We ran SCAN on Sr3PbHf2O9 (P-3m1) and found that its calculated band gap is 3.50 eV. When cubic PtCo4Mo (F-43m) is calculated with WC, the total magnetic moment per atom is 0.46 μ_B/atom. When CoPtNi3Al3 (P4mm) is calculated with MACE-MPA-0 (machine-learned potential), the ΔH_f is -0.52 eV per atom. When trigonal PtSnHfSe6 (P3m1) is calculated with HSE06+D3(BJ) (remark: doubtful: it includes the strain energy of another functional's geometry), the ΔH_f is -0.80 eV per atom. When ScBiS (P4/nmm) is calculated with PET-OMat-S (machine-learned potential), the softest optical mode frequency at q = 0 (negative if unstable) is -86.09 cm-1. We ran DFT (PBEsol) on tetragonal Al4Mn4Si3Ge (I4mm) (ferromagnetically ordered) and found that its cell volume per atom is 13.9 A^3/atom. We ran HSE06 hybrid DFT on rhombohedral HfSeI2 (R3m) and found that its conduction-band effective mass is 1.79 m_0. When chalcopyrite GaCuTe2 (+1.5% uniaxial strain parallel to [100]) is calculated with PET-OMat-S (machine-learned potential), the strain energy per atom is 0.822 meV/atom and the uniaxial stress σ (positive in tension) is 0.631 GPa. We ran HSE06 hybrid DFT on tetragonal Sn2Ni2Np (I4/mmm) (remark: doubtful: the cells may be in different spin or electronic states, so their differences needn't come from the stated change) and found that its highest spin magnetic moment among all atomic sites is 3.937 μB. We ran HSE06 hybrid DFT on rhombohedral PtSrBr6 (R-3) and found that its bulk modulus is 20 GPa. We ran rev-vdW-DF2 on a free-standing 2D crystal of As2Sb2STe5 and found that its calculated minimum direct energy gap is 0.526 eV. When trigonal Co8MoNb2Ta (P3m1) is calculated with HSE06 hybrid DFT (remark: doubtful), the cell volume per atom is 13.3 A^3/atom.